Calculations on a Hf2Ga3/AlGaN2(10-10) Schottky junction with r2SCAN meta-GGA yield a specific interfacial energy of 0.96 J m⁻².